Calculations on Rb2LiYF6 in Fm-3m with GGA-PBEsol yield a lowest optical phonon at the zone centre (negative if imaginary) of 61.10 cm⁻¹, a mean electronic relative permittivity of 2.275, a long-wavelength refractive index (mean over directions) of 1.508 and a birefringence (extraordinary less ordinary index) of 0.000.